Computed values

Task: estimate the r2SCAN meta-GGA result for Zr2Ir (I4/mcm).
Answer: elongation of the equilibrium shape 1.06, flatness of the equilibrium shape 1, share of the equilibrium shape on its main form of face 35.3 %, mean surface energy of the equilibrium shape 1.91 J/m², formation energy of a 5 nm particle -0.432 eV per atom and sphericity of the equilibrium shape 0.97

Task: estimate the r²SCAN+rVV10 result for Rb3In2Sb3 (Cmcm).
Answer: elongation of the equilibrium shape 1.44, flatness of the equilibrium shape 1.802, share of the equilibrium shape on its main form of face 42 %, mean surface energy of the equilibrium shape 0.31 J/m², formation energy of a 5 nm particle -0.400 eV per atom and sphericity of the equilibrium shape 0.84

Task: estimate the r²SCAN+rVV10 result for HfZr2N (Cmc21).
Answer: elongation of the equilibrium shape 1.02, flatness of the equilibrium shape 1.105, share of the equilibrium shape on its main form of face 34 %, mean surface energy of the equilibrium shape 2.27 J/m², formation energy of a 5 nm particle -0.749 eV per atom and sphericity of the equilibrium shape 0.95

Q: What does r2SCAN meta-GGA give for trigonal SrMg2O3 (P-3m1, No. 164)?
A: The elongation of the equilibrium shape is 1.085, the flatness of the equilibrium shape is 1, the share of the equilibrium shape on its main form of face is 85 %, the mean surface energy of the equilibrium shape is 0.56 J/m², the formation energy of a 5 nm particle is -2.733 eV per atom and the sphericity of the equilibrium shape is 0.85.

Task: estimate the r²SCAN+rVV10 result for monoclinic Sc6Te2Se (C2/m, No. 12).
Answer: elongation of the equilibrium shape 1.04, flatness of the equilibrium shape 1.092, share of the equilibrium shape on its main form of face 37 %, mean surface energy of the equilibrium shape 1.08 J/m², formation energy of a 5 nm particle -0.827 eV per atom and sphericity of the equilibrium shape 0.92

Task: estimate the r²SCAN+rVV10 result for Tb4Se3 (R-3m).
Answer: elongation of the equilibrium shape 1.06, flatness of the equilibrium shape 1, mean surface energy of the equilibrium shape 0.81 J/m², formation energy of a 5 nm particle -1.571 eV per atom and sphericity of the equilibrium shape 0.84

Task: estimate the r2SCAN meta-GGA result for orthorhombic Hf3GeN (Cmcm, No. 63).
Answer: elongation of the equilibrium shape 1.23, flatness of the equilibrium shape 1.03, share of the equilibrium shape on its main form of face 53 %, mean surface energy of the equilibrium shape 1.904 J/m², formation energy of a 5 nm particle -0.963 eV per atom and sphericity of the equilibrium shape 0.91

Q: What does r²SCAN+rVV10 give for A15 trivanadium silicide?
A: The elongation of the equilibrium shape is 1, the flatness of the equilibrium shape is 1, the share of the equilibrium shape on its main form of face is 51 %, the mean surface energy of the equilibrium shape is 2.80 J/m², the formation energy of a 5 nm particle is -0.248 eV per atom and the sphericity of the equilibrium shape is 0.98.